At the vdW-DF-cx level, tetragonal Sc3IrRhPb in P4mm (remark: doubtful: it includes the strain energy of another functional's geometry) shows a total energy with respect to the I4/mmm configuration with 100% unlike-atom pairs of 4.766 meV per atom.